Calculated properties

According to DFT (LDA), Ti (space group Fm-3m) has an electronic DOS in a window of about ±0.2 eV centered on the Fermi energy of 1.584 states/eV per atom, an average Fermi velocity of 3.790 10⁵ m/s, a VRH shear modulus G of 34.95 GPa, a Young's modulus (Voigt–Reuss–Hill average) of 95.66 GPa, an elastic stiffness constant C11 of 144.6 GPa and an elastic stiffness constant C12 of 109.6 GPa. Experiment gives Ti (hcp) a Young's modulus of 116 GPa (average). Experiment gives Ti (α (hcp), P63/mmc) a shear modulus of 44 GPa (293 K).
According to DFT (LDA), ZrTaSi4 (space group F222) (on the lattice of TiTaSi4) has an electronic DOS in a window of about ±0.2 eV centered on the Fermi energy of 0.196 states/eV per atom.
At the DFT-PBE level, TaHf2 (space group Fd-3m) shows an electronic DOS in a window of about ±0.2 eV centered on the Fermi energy of 2.134 states/eV per atom.
According to DFT (r2SCAN), WMoO5 (space group I4mm) has an electronic DOS in a window of about ±0.2 eV centered on the Fermi energy of 0.385 states/eV per atom.
According to DFT-PBEsol, ordered Ta0.5Nb0.5Si (space group R-3m, #166) (at 8 GPa) has an electronic DOS in a window of about ±0.2 eV centered on the Fermi energy of 0.616 states/eV per atom and an average Fermi velocity of 5.162 10⁵ m/s.
According to GFN1-xTB (tight binding), NbWSSe3 (space group P3m1) (remark: doubtful: it relaxed to a cell whose proportions differ from the given one's by over 8%) has an electronic DOS in a window of about ±0.2 eV centered on the Fermi energy of 0.801 states/eV per atom.
According to DFT-PBEsol, nickel monosilicide (space group P6_3/mmc, #194) (started as NiAs type) has an electronic DOS in a window of about ±0.2 eV centered on the Fermi energy of 0.422 states/eV per atom and an energy difference ΔE with respect to the P213 phase of 20.96 meV atom⁻¹.
At the DFT (r2SCAN) level, FeNiB2 (space group Amm2, #38) (+1.5% shear strain between [001] and [010]) shows an electronic DOS in a window of about ±0.2 eV centered on the Fermi energy of 0.264 states/eV per atom, an average Fermi velocity of 4.656 10⁵ m/s, a spin polarization ratio near the Fermi energy of 17.92 % and a maximum spin magnetic moment on a single atom of 1.525 Bohr magnetons.
At the DFT-PBE level, WSeO6 (space group P4/mmm, #123) shows an electronic DOS in a window of about ±0.2 eV centered on the Fermi energy of 0.521 states/eV per atom.
At the PBE+D2 level, Ti2MnFe (space group P4/mmm, #123) (+0.75% biaxial strain in the (001) plane) shows an electronic DOS in a window of about ±0.2 eV centered on the Fermi energy of 0.620 states/eV per atom, an average Fermi velocity of 3.919 10⁵ m/s, a spin polarization ratio near the Fermi energy of -47.64 % and a maximum spin magnetic moment on a single atom of 0.777 Bohr magnetons.
At the DFT-PBEsol level, ordered In0.5Al0.5As0.5Sb0.5 (space group R3m, #160) (on the lattice of InGaAsSb) (remark: doubtful) shows an electronic DOS in a window of about ±0.2 eV centered on the Fermi energy of 0.041 states/eV per atom.
According to DFT (r2SCAN), Hf2ZrCN2 (space group Imm2, #44) has an electronic DOS in a window of about ±0.2 eV centered on the Fermi energy of 0.249 states/eV per atom.
According to MS2, AgCu2In (space group F-43m, #216) (at 6 GPa) has an electronic DOS in a window of about ±0.2 eV centered on the Fermi energy of 0.256 states/eV per atom and an average Fermi velocity of 13.11 10⁵ m/s.
At the WC level, MnFe2Co (space group Pmmm) (-0.75% uniaxial strain along [100]) shows an electronic DOS in a window of about ±0.2 eV centered on the Fermi energy of 0.938 states/eV per atom, an average Fermi velocity of 2.622 10⁵ m/s, a spin polarization ratio near the Fermi energy of 56.16 % and a maximum spin magnetic moment on a single atom of 2.511 Bohr magnetons.
According to DFT-PBE, Pt2Ni2SiGe3 (space group Pm) (+2% biaxial strain in the (001) plane) has an electronic DOS in a window of about ±0.2 eV centered on the Fermi energy of 0.318 states/eV per atom.
According to PBE+D3(BJ), Tl2SbBi (space group P4mm, #99) (on the lattice of In2SbBi) has an electronic DOS in a window of about ±0.2 eV centered on the Fermi energy of 0.449 states/eV per atom and an average Fermi velocity of 6.311 10⁵ m/s.